DFT results

r2SCAN+rVV10 predicts that CuPt-ordered InGaAs2 [R3m, rhombohedral] has a formation energy of -0.4 eV per atom.

r²SCAN predicts that tetragonal CaSc2Hf3Pt4Sn3Bi2Te [P-4m2, tetragonal] has a formation energy of -1.1 eV per atom.

r2SCAN+U gives Cu13Mg6Co3RhSb3O26 [C2] a formation energy of -1.5 eV per atom.

r²SCAN gives SrMgZnN2 [C2/m] a formation energy of -0.5 eV per atom.

GGA-PBEsol predicts that Hf2N [P-3m1] has a formation energy of -1.3 eV per atom.

r2SCAN+rVV10 gives orthorhombic CsBaP [Pbcn, orthorhombic] a formation energy of -0.9 eV per atom.

r²SCAN predicts that monoclinic Ba4YBi2NbO12 [P2/m, monoclinic] has a formation energy of -2.7 eV per atom.

r2SCAN+rVV10 gives rhombohedral Ba2BiCdO6 [R-3, rhombohedral] a formation energy of -1.9 eV per atom.

r²SCAN gives trigonal HfAlCN [P3m1, trigonal] a formation energy of -1.1 eV per atom.

r²SCAN predicts that rhombohedral LiMnScTi3O8 [R3m, rhombohedral] has a formation energy of -3.1 eV per atom.

r²SCAN gives PoTe4At5 [I4/mmm] a formation energy of 0.3 eV per atom.

r²SCAN gives monoclinic ScHf2Ta3C6 [C2/m, monoclinic] a formation energy of -0.9 eV per atom.

r²SCAN gives ilmenite AgSbO3 [R-3] a formation energy of -1.1 eV per atom.

HSE06+D3 predicts that Te2Se [R3m] has a formation energy of 0.1 eV per atom.

r2SCAN+rVV10 predicts that Ba2MgBi2F2 [P4/nmm] has a formation energy of -2.3 eV per atom.

r2SCAN+rVV10 predicts that tetragonal Li2WSe4 [I-4, tetragonal] has a formation energy of -0.7 eV per atom.

r²SCAN gives CsB2C12 [P6/m] a formation energy of 0.0 eV per atom.

r2SCAN+D4 gives HfCl [P4/nmm] a formation energy of -1.2 eV per atom.

r2SCAN+U predicts that rhombohedral Cu4MgTa3O12 [R3, rhombohedral] has a formation energy of -2.2 eV per atom.

r²SCAN predicts that tetragonal Zr2Ti2Nb5Pb [P4/mmm, tetragonal] has a formation energy of 0.0 eV per atom.

r²SCAN predicts that rhombohedral Y2Zn15Al2 [R-3m, rhombohedral] has a formation energy of -0.3 eV per atom.

r²SCAN gives Sn3S4 [Pm-3m] a formation energy of -0.3 eV per atom.

r²SCAN gives orthorhombic K2Na2Ca2Hg2BiSbAs2 [Pmn21, orthorhombic] a formation energy of -0.7 eV per atom.

r2SCAN+U+rVV10 predicts that MnV3Cl8 [P-3m1] has a formation energy of -1.6 eV per atom.

r2SCAN+D4 predicts that monoclinic BiAsO2S [P21/c, monoclinic] has a formation energy of -1.0 eV per atom.

r²SCAN gives full-Heusler Fe2TaGa a formation energy of -0.2 eV per atom.

r2SCAN+rVV10 gives tetragonal Ga4GeSb2Se [I-42m, tetragonal] a formation energy of -0.2 eV per atom.

r²SCAN gives hexagonal Li3Pd2Be13 [P-6m2, hexagonal] a formation energy of -0.1 eV per atom.

r2SCAN+rVV10 predicts that Ba4Cu4Sn19 [I-43m] has a formation energy of -0.3 eV per atom.

r²SCAN predicts that Ti2FeRu [Fm-3m] has a formation energy of -0.5 eV per atom.

r2SCAN+U predicts that Sr4Mn3O10 [Cmce] has a formation energy of -2.6 eV per atom.

r²SCAN gives orthorhombic CaCo2O4 [Cmcm, orthorhombic] a formation energy of -1.8 eV per atom.